* triclinic CuHg2BSe2S2 (P1): MS1 (remark: doubtful: it includes the strain energy of another functional's geometry) alloy formation enthalpy from the I-4 parent compounds CuHg2BS4 and CuHg2BSe4 0.047 meV/atom
* triclinic CuHg2BSeS3 (P1): HSE06 hybrid DFT (remark: doubtful: it includes the strain energy of another functional's geometry) alloy formation enthalpy from the I-4 parent compounds CuHg2BS4 and CuHg2BSe4 1.809 meV/atom